With r²SCAN, we obtain for tetragonal Rh2FeHf3 (No. 123) (-1.2% biaxial strain parallel to (001)) an average volume per atom of 16.5 Å³/atom.

Calculations on monoclinic ordered In0.75Ga0.25P0.75Sb0.25 (No. 8) with HSE06 yield a calculated electronic band gap of 0.27 eV.

With PET-OMat-S (machine-learned potential), we obtain for orthorhombic ordered MgSe0.1S0.1Te0.8 (No. 21) a heat of formation of -0.95 eV atom⁻¹.

Calculations on monoclinic Pt3CrSe8 (No. 12) with HSE12s yield a calculated electronic band gap of 0.00 eV.

Calculations on hexagonal AuAgCs6S2 (No. 187) with AM05 yield an average electron effective mass of 0.59 m₀.

With HSE06, we obtain for tetragonal BiRb2CsO4 (No. 121) an average volume per atom of 25.4 Å³/atom.

Calculations on orthorhombic W3SeS (No. 63) (cell parameters taken from Nb3SeS) with r²SCAN (remark: doubtful) yield an electronic DOS in a window of about ±0.2 eV centered on the Fermi energy of 0.907 states/eV per atom.

With AM05, we obtain for monoclinic C2H6Hg (No. 14) (remark: doubtful: it includes the strain energy of another functional's geometry) a heat of formation of -0.02 eV atom⁻¹.

Calculations on triclinic K2H4CoS2O10 (No. 2) with MACE-MPA-0 (machine-learned potential) yield a Voigt–Reuss–Hill shear modulus of 12.98 GPa, an E_Hill of 33.73 GPa, a ν_VRH of 0.299, a vL (polycrystal) of 4.195 km s⁻¹, a vt (polycrystal) of 2.244 km s⁻¹ and a Debye characteristic temperature from elastic data of 322.5 K.

Calculations on trigonal CrTaTi4C4 (No. 156) with r²SCAN (remark: doubtful) yield a heat of formation of -0.66 eV atom⁻¹.

With LDA, we obtain for Sn4S6SeTe (R3m) (remark: doubtful: the gap is so narrow that the bands may be inverted) an average electron effective mass of 0.41 m₀.

Calculations on cubic Pt7Zr (No. 225) (+1.5% [111] uniaxial strain) with GFN1-xTB (tight binding) yield an average volume per atom of 18.2 Å³/atom.

Calculations on monoclinic PdNi2Pt4Fe (No. 6) with EAM (force field) (remark: without LO-TO splitting) yield a highest phonon wavenumber at q = 0 (without LO–TO splitting) of 251 1/cm.

Calculations on TaMoV2GeSi (Pm) with PBEsol yield an electronic DOS in a window of about ±0.4 eV centered on the Fermi energy of 0.601 states/eV per atom.

Calculations on LuAg4 (I4/m) with PET-OMAD-S (machine-learned potential) yield a Voigt–Reuss–Hill shear modulus of 25.82 GPa, an E_Hill of 70.60 GPa, a C11 of 119.8 GPa, a C12 of 57.88 GPa, a C13 of 86.78 GPa and a C33 of 94.59 GPa.

With PBEsol, we obtain for tetragonal Ga4Ta2Sc (No. 139) (remark: without LO-TO splitting) a highest phonon wavenumber at q = 0 (without LO–TO splitting) of 278 1/cm.

Calculations on monoclinic PbCuYS3 (No. 11) with HSE06 yield a calculated electronic band gap of 2.48 eV.

Calculations on orthorhombic ordered In1.5Al0.5NSb (No. 25) with PET-OMAD-S (machine-learned potential) yield an average volume per atom of 21.8 Å³/atom.

With r²SCAN, we obtain for monoclinic TaWSiGe3 (No. 5) a calculated electronic band gap of 0.00 eV.

With PBEsol, we obtain for tetragonal CrMo2NbN2 (No. 99) (+3% biaxial strain parallel to (001)) an average volume per atom of 12.1 Å³/atom.

Calculations on tetragonal Ir2MoTiY (No. 119) with HSE06 yield a heat of formation of -0.68 eV atom⁻¹.

With PET-MAD-S 1.6 (machine-learned potential), we obtain for ScCd2Zn (Fm-3m) a Voigt–Reuss–Hill shear modulus of 21.01 GPa, an E_Hill of 57.68 GPa, a C11 of 89.36 GPa, a C12 of 68.74 GPa, a C44 of 33.69 GPa and a ν_VRH of 0.373.

Calculations on BaNiO2 (P3121) (on the lattice of BaZnO2) with HSE06 yield a mean distance to the closest neighbouring atom of 2.129 Å and an average Ni-site bond length (4 nearest neighbors) of 1.969 Å.

With LDA, we obtain for orthorhombic Sn3Cu2AuPd6 (No. 47) an electronic DOS in a window of about ±0.4 eV centered on the Fermi energy of 0.447 states/eV per atom.

Calculations on monoclinic Ga4AuAgPt2 (No. 6) (+2% biaxial strain parallel to (010)) with PBEsol (remark: doubtful) yield an E_strain of 4.251 meV per atom.

With LDA, we obtain for InBiSb2S3Te3 (Cm) (Cm order with 100% unlike pairs) an average electron effective mass of 0.16 m₀.

With PBEsol+DMFT, we obtain for orthorhombic NiW3MoSi7 (No. 25) a max. long-lived d moment (PM state) of 0.095 Bohr magnetons, a maximum short-time (τ = 0) d-shell moment of 1.740 Bohr magnetons and a m*/m_band of 1.030.

With GLLB-SC, we obtain for vacancy-ordered double perovskite Cs2PtCl6 (Fm-3m) (+1.6% uniaxial strain along [110]) (remark: doubtful) a hole effective mass (harmonic mean over directions) of 4.413 m₀.

Calculations on tetragonal Ta4N3 (No. 139) with BLYP (remark: doubtful: it includes the strain energy of another functional's geometry) yield a heat of formation of -1.03 eV atom⁻¹.

Calculations on Lu4SeS3 (Cmmm) with r²SCAN yield a density ρ of 9.024 g/cc, a mean distance to the closest neighbouring atom of 2.662 Å, an a-axis lattice constant of 7.717 Å, a unit-cell edge length b of 10.88 Å, a cell length c of 3.835 Å and an average Lu-site bond length (6 nearest neighbors) of 2.723 Å.

With HSE06, we obtain for triclinic In2AuCuPd6 (No. 2) (+1.6% biaxial strain parallel to (001)) an electronic DOS in a window of about ±0.4 eV centered on the Fermi energy of 0.282 states/eV per atom, an E_strain of 6.375 meV per atom and an average in-plane stress (tensile positive) of 3.780 GPa.

With r²SCAN, we obtain for tetragonal CuPd2Zr (No. 139) an average volume per atom of 15.5 Å³/atom.